Calculated properties

La2YFe9 in R-3m
functional: r2SCAN meta-GGA
a: 5.216 angstrom
c-axis lattice parameter: 25.10 angstrom

tetragonal LaSc2Al2 in P4/mbm, (100)-oriented surface, slab thickness = 17.0 Å
functional: r2SCAN meta-GGA
mean density of states in a window of roughly ±0.2 eV centred on E_F: 0.913 states/eV per atom

monoclinic KNa2PO3S in Cm, neutral antisite Na on the K sublattice, supercell size: 32 atoms
functional: DFT-LDA
theoretical largest gap near E_F: 3.522 eV
theoretical energy of the lowest unoccupied state relative to the highest occupied state: 3.522 eV

trigonal FrRb2Br3 in P-3m1, (10-10)-oriented surface, slab thickness = 12.8 Å
functional: DFT (PBEsol)
electron affinity (EA): 1.9 eV